When a neutral Ti vacancy (4-fold site) in Ti8C5 [R-3m] (26-atom cell) is calculated with PBEsol, the mean density of states in a window of roughly ±0.4 eV centred on EF is 0.603 states/eV per atom.
We ran HSE06 on a sheet of 3R-MoSSe [R3m] (1 layer) (remark: doubtful) and found that its electron affinity χ is 3.44 eV.
When the (11-20) surface plane of CdHgZn3S5 [R3m] (3.9 Å film) is calculated with PBEsol, the electron affinity χ is 3.72 eV.
When the (11-20) surface plane of CuPt-ordered InGaSb2 [R3m] (6.8 Å film) is calculated with HSE06, the electron affinity χ is 4.29 eV.
When the (110) surface plane of Li2AgAl [F-43m] (11.0 Å film) is calculated with PBE+D4, the mean density of states in a window of roughly ±0.2 eV centred on EF is 0.389 states/eV per atom.
We ran PBE on gallium at the nickel position (GaNi) in wolframite nickel tungsten oxide (1 in 4) and found that its M_tot per cell is 5 Bohr magnetons and its largest on-site spin moment is 1.415 Bohr magnetons.
When Al4SnSiO10 [Amm2] is calculated with SevenNet-0 (machine-learned potential), the compression modulus is 185 GPa.
We ran PBE on Cu7Au2Zn3 [P321] and found that its mass per unit volume is 10.56 g cm⁻³, its nearest-neighbor distance averaged over all atoms is 2.621 Å, its a-axis length is 4.666 Å, its c is 8.628 Å, its mean interatomic distance between copper and its 12 nearest neighbouring atoms is 2.668 Å and its mean interatomic distance between gold and its 12 nearest neighbouring atoms is 2.682 Å.